Simulation summary

We ran LAK on r2SCAN geometries on an O atom (bonded to 2 Ga and 1 Zn; 3.03 Å from the defect) at interstitial H (charge -1; as H on metal; nearest metals Ga at 1.6 Å, Zn at 2.1 Å, Ga at 2.9 Å, Zn at 3.0 Å and Zn at 3.3 Å) in amorphous Ga-Zn oxide (Ga:Zn = 1:1) (remark: such values missed their lab check; a learned potential made the glass; usually not the lowest form at this charge) and found that its ¹⁷O quadrupolar coupling constant C_Q is 4.61 MHz.
When an O atom (bonded to 1 In and 2 Ga; 3.15 Å from the defect) at an O vacancy (charge +2; the missing O was bonded to 1 In and 2 Ga; nearest metals In at 2.1 Å, Ga at 2.2 Å, Ga at 2.4 Å, Ga at 3.0 Å and Ga at 3.7 Å) in a-InGaO (In:Ga = 1:2) is calculated with r2SCAN (remark: not checked against measurements; a learned potential made the glass; includes a lasting rearrangement of the glass; without the cell's charged background, about 0.2 eV higher per unit of positive charge; with the core hole its sign may differ), the initial-state O 1s core-level shift (CLS) from the mean O binding energy in the defect-free film is 0.02 eV and the initial-state oxygen 1s core-electron binding energy minus that of the same atom without the defect is 0.18 eV.
We ran r2SCAN+rVV10//rev-vdW-DF2 on MoH2(EtCp)2 adsorbed on Mo(110) precovered with 9.1 CO per nm² (1.75 nm² surface supercell) (remark: the same calculation in rev-vdW-DF2 missed its lab check on clean surfaces; an adsorbate's ring lies on the surface, and has nearly left its metal; an adsorbed state may be short-lived; it may split as it lands) and found that its change in adsorption energy relative to the clean surface (positive = weaker binding) is 1.51 eV.
We ran r2SCAN ΔSCF on r2SCAN+rVV10 geometries on a surface Hf atom (bonded to 6 O, and to Cl of the adsorbate; 1.1 Å below the adsorbate-free surface's top heavy atom) beside intact adsorbed TiCl4 on bare monoclinic HfO2(001) (coverage 0.95 per nm²) (remark: its lab check passed, but had no case like this; the surface is metastable, as it has a lower form; at best metastable, as a reacted form is lower; less sure for a transition metal in a compound) and found that its XPS chemical shift of Hf 4f7/2 from the substrate component is 0.44 eV, its Hf 4f7/2 CLS in the initial-state approximation, relative to the substrate peak is 0.40 eV and its final-state component of the Hf 4f7/2 CLS (referenced to the substrate line) is 0.04 eV.
We ran rev-vdW-DF2 on SiCl4 adsorbed on Co/Si-terminated CoSi(100) precovered with 13.7 Si per nm² (1.17 nm² cell) and found that its net Bader charge of the adsorbate is -0.05 e, its work-function difference between the surface with and without the adsorbate is -0.07 eV and its wavenumber of the stiffest harmonic adsorbate mode is 590 1/cm.
We ran r2SCAN on an O atom (bonded to 2 Ga and 1 Zn; 2.38 Å from the defect) at interstitial H (charge -1; as H on metal; nearest metals Ga at 1.6 Å, Zn at 2.1 Å, Ga at 2.3 Å, Ga at 2.9 Å and Ga at 3.1 Å) in a-GaZnO (Ga:Zn = 2:1) (remark: not checked against measurements; a learned potential made the glass; usually not the lowest form at this charge; includes a lasting rearrangement of the glass; without the cell's charged background, about 0.2 eV higher per unit of positive charge; with the core hole its sign may differ) and found that its initial-state O 1s core-level shift (CLS) from the mean O binding energy in the defect-free film is -0.53 eV and its initial-state oxygen 1s core-electron binding energy minus that of the same atom without the defect is -0.28 eV.
We ran rev-vdW-DF2//r2SCAN+rVV10 on MeOH adsorbed on bare Ge(111), with adatoms and rest atoms (2×2) (molecular adsorption, coverage 0.60 nm⁻²) (remark: the same calculation in r2SCAN+rVV10 missed its lab check) and found that its ΔE_ads (negative means binding) is -0.37 eV.
When a surface Si atom (bonded to 3 Si, and to Ga of the adsorbate; 1.1 Å below the adsorbate-free surface's top heavy atom) beside reacted GaMe3 (split into C2H6Ga (on Si) and CH3 (on Si)) on bare Si(111), with adatoms and rest atoms (2×2) (θ = 0.65 nm⁻²) is calculated with PBEsol ΔSCF on r2SCAN+rVV10 geometries (remark: its lab check passed, but had no case like this; the real surface's full reconstruction is left out; other products may be lower), the Si 2p3/2 core-level binding energy (CLBE, from the surface's pre-adsorption vacuum level, aligned to one measured peak) is 104.06 eV and the XPS chemical shift of Si 2p3/2 from the substrate component is -0.17 eV.
When a substitutional B impurity at the C site complexed with a vacancy on the Si sublattice (BC–VSi) in 4H-SiC (on the hexagonal site of Si and the quasi-cubic site of C, magnetic moment 1 μB at charge 0 and 2 μB at charge -1, metastable configuration at charge 0) is calculated with DD-r2SCAN (remark: the same atoms are lower as another defect; may be a broken-symmetry spin state), the ΔQ (0/-1) is 0.93 amu^½ Å and the ΔR_max between charge states 0 and -1 is 0.18 Å.
When the reaction NH* + O* → OH* + N* on Al-terminated D023-ZrAl3(110) is calculated with optB88-vdW//rev-vdW-DF2 (remark: the same calculation in rev-vdW-DF2 missed its lab check), the Ea relative to separately adsorbed reactants is 1.43 eV.
We ran PBEsol ΔSCF on r2SCAN+rVV10 geometries on a surface Al atom (bonded to F and 3 O; 1.5 Å below the adsorbate-free surface's top heavy atom) beside reacted SiHCl3 (split into Cl2HSi (on O) and Cl (on Al)) on amorphous Al₂O₃ with a surface fluorine density of 7.2 nm⁻² (θ = 0.90 nm⁻²) (remark: its lab check passed, but had no case like this; one small patch, and a learned potential made the glass; the surface is metastable, as it has a lower form; other products may be lower) and found that its XPS chemical shift of Al 2p3/2 from the substrate component is -0.15 eV.
We ran ωB97M-V//ωB97X-D3(BJ) on gaseous Cu(acac)(C2Me2) (name: (acetylacetonato)(2-butyne)copper) (remark: not checked against measurements) and found that its vertical IE is 7.87 eV.
When Ruddlesden-Popper Sr₅Ti₄O₁₃ with 1 K_Sr + 1 Ta_Ti in a supercell of 2 formula units (lowest-energy ordering found, zero-stress cell, space group C2, in-plane axes of the ideal RP cell labeled a ≤ b, single domain at 0 K under fixed strain) is calculated with PBEsol (remark: the same calculation in r2SCAN+rVV10 missed its lab check; the cell is polar, so this may be a frozen ferroelectric's response), the mean static dielectric constant ε0 is 187, the static dielectric constant along a is 259, the static dielectric tensor component εbb is 272 and the static dielectric constant along c is 30.5.
When Zn on Ga's site next to a vacancy of As in zinc-blende GaAs (F-43m) (charge 0, atom: As with 1 Zn at 2.38 Å and 3 Ga at 2.43 to 2.45 Å, 2.4 Å from the defect) is calculated with r2SCAN ΔSCF (remark: such values missed their lab check; one k-point can split like atoms by about 0.3 eV), the As 3d BE shift vs. pristine crystal is -0.23 eV, the As 3d initial-state CLS vs. defect-free bulk is -0.26 eV and the final-state contribution to the As 3d core-level shift relative to the perfect crystal is 0.03 eV.
When Al(acac)(CH3)2 adsorbed on Al/Cu-terminated θ-CuAl2(101) (acac: acetylacetonate) is calculated with rev-vdW-DF2, the minimum adsorbate–surface C–Cu distance is 2.07 Å, the minimum adsorbate–surface O–Al distance is 1.84 Å, the Al-C bond length of the adsorbed species is 1.97 Å, the maximum C-C bond length within the adsorbate is 1.52 Å, the longest Al-O bond length in the adsorbate is 1.93 Å and the longest C-O bond length in the adsorbate is 1.50 Å.
We ran DD-r2SCAN on Si on the N site complexed with the H interstitial (Si_N–Hᵢ) in β-Si₃N₄ (N site surrounded by 3 Si atoms averaging 1.74 Å away, m_tot(q = -1) = 1 μB, m_tot(q = -2) = 0 μB, q = -1 not in its ground-state configuration) (remark: one charge is never the lowest (negative U); the pair isn't bound at some charges; such values missed their lab check) and found that its lattice relaxation energy in charge state -1, starting from the relaxed structure of charge state -2 is 1.13 eV, its SHR in charge state -1, from the geometry of charge state -2 is 30, its 1D effective phonon energy ħΩ, charge -1, -1/-2 CCD is 32 meV, its lattice relaxation energy in charge state -2, starting from the relaxed structure of charge state -1 is 1.46 eV, its SHR in charge state -2, from the geometry of charge state -1 is 35 and its 1D effective phonon energy ħΩ, charge -2, -1/-2 CCD is 38 meV.
We ran PBEsol on Al-doped rutile TiO₂ with 2 Al replacing Ti and 1 O vacancy per 8 formula units (energetically preferred among sampled configurations, (110) thin film coherent with MoO₂, P1 structure, axes a ≤ b of the rutile parent cell) (remark: not checked against measurements; the film keeps a shear from its dopants' order) and found that its cell length a is 4.721 Å, its length of lattice vector b is 4.730 Å and its length of lattice vector c is 2.774 Å.
When polar orthorhombic (Pca21) ZrO₂ with Be on 3.12% of the cation sites and compensating vacancies on 1.56% of the O sites ((111) film, +2% biaxial strain, Zr₃₁BeO₆₃ SQS cell, homogeneous polarization switching via Pbcm with O crossing the cation planes) is calculated with LDA (remark: not checked against measurements), the polarisation switching barrier is 163.6 meV per formula unit, the energy of the switched state relative to the initial state, with the dopant sites unchanged is 16.9 meV per formula unit and the c-axis spontaneous polarization, half the polarization change on switching is 75.6 μC cm⁻².
When Sr₄Ti₃O₁₀:Ca (Ruddlesden-Popper structure, 1 Ca in place of Sr per 2 f.u.) (stress-free, space group P1, the ideal Ruddlesden-Popper cell's axes a ≤ b) is calculated with LDA (remark: not checked against measurements; the cell is polar, so this may be a frozen ferroelectric's response; includes local shifts around the defects), the ionic polarization calculated from formal charges is 3.7 μC cm⁻².
When Ge_Si point defect close to the interface of amorphous SiO₂ on amorphous InGaZnO₄ (2.4 Å into the amorphous SiO2 from interface 2, at a site bonded to 4 O, Fermi level at the VBM of amorphous InGaZnO4, against Ge and Si) is calculated with HSE06 (remark: one site in one model; not checked against measurements), the defect formation energy in charge state 0 is 3.67 eV.
When interstitial F in amorphous InGaZnO4 (cooled at 270 K/ps) (at a site where it rests at charge -1 as a fluoride ion, with F bonded to Ga at 1.97 Å, In at 2.18 Å, Fermi level at the conduction band minimum, against ½F2) is calculated with DD-PBE0 (remark: a learned potential made the glass; not checked against measurements; one site in one model), the formation energy in charge state -1 is -3.75 eV.
We ran r2SCAN+rVV10//rev-vdW-DF2 on the reaction WO2F2* → WO2F* + F* on Si-terminated tetragonal WSi2(112) precovered with 4.8 O per nm² (1.24 nm² cell) (remark: the same calculation in rev-vdW-DF2 missed its lab check on clean surfaces' barriers; the barrier may be too high, as the path starts above the reactants' lowest state; the saddle has no imaginary mode on a rigid slab; the surface itself rearranges) and found that its coverage-induced shift of the transition-state energy from its clean-surface value, both relative to the gas phase is -0.27 eV.
When gaseous HfF(NMe2) (name: (dimethylamido)fluorohafnium) is calculated with binary-encounter-Bethe (BEB) theory on G0W0 levels//ωB97X-D3(BJ) (remark: not checked against measurements), the electron-impact ionization rate constant (Maxwellian EEDF, Te = 2 eV) is 1.9e-15 m³/s, the electron-impact ionization rate constant (Maxwellian EEDF, Te = 3 eV) is 8.3e-15 m³/s, the electron-impact ionization rate constant (Maxwellian EEDF, Te = 5 eV) is 3.4e-14 m³/s and the electron-impact ionization rate constant (Maxwellian EEDF, Te = 10 eV) is 1.3e-13 m³/s.
We ran RPBE on adsorbed Ta cluster of size n = 3 on Rh(111) (lowest-energy geometry found, no chemical reaction with the support) (remark: the same calculation in r2SCAN+rVV10 missed its lab check) and found that its average adatom–adatom binding energy per atom of the cluster, isolated-adatom reference (positive = attractive) is -0.28 eV, its dissociation energy for loss of one atom as an isolated adatom is -0.46 eV, its excess energy per atom relative to the bulk metal is 0.49 eV and its per-atom atomisation energy of the adsorbed cluster into gas-phase atoms, leaving the clean slab is 6.98 eV.